LDA predicts that the (110) facet of Sc5Ir4Pd [P4/mmm] (4.5 Å film) has a work function of 3.56 eV.
PBEsol predicts that the (110) surface of GdPtSi [I41md] (11.6 Å film) has a work function of 3.84 eV.
optB88-vdW predicts that the (101) facet of PdAuAl4 [P4/mmm] (3.4 Å film) (remark: doubtful) has a work function of 4.40 eV.
PBEsol predicts that the (010) facet of La6Co2N [C2/m] (7.7 Å film) has a work function of 2.45 eV.
As measured, NiSi (Pnma) has a work function of 4.84 eV. optPBE-vdW predicts that the (001) facet of B20 NiSi (8.9 Å film) has a work function of 4.90 eV.
HSEsol gives the (110) facet of MgZrIrAl [F-43m] (6.8 Å film) a work function of 3.85 eV.
r2SCAN+SOC predicts that the (100) facet of PdZn8 [I4/mmm] (8.1 Å film) has a work function of 3.95 eV.
r2SCAN+D3(BJ) gives an isolated sheet of Co2AsTe2 [P6_3/mmc] (2 layers) (remark: doubtful) a work function of 4.75 eV.